h-boron nitride, magnesium–carbon complex (Mg_B–C_N), at the measured lattice, charge +1, spin 1/2, about Cs symmetry, nucleus: B with 2 N at 1.42 to 1.45 Å and 1 C at 1.49 Å, 2.93 Å from the atom with the most spin, mean of 2 alike by DFT-HSE06 (remark: in a test radical the isotropic part was over 25% off the all-electron value) → isotropic ¹¹B hyperfine coupling constant 10.7 MHz, A_dip(¹¹B) (A∥ = A_iso + 2A_dip) -1.79 MHz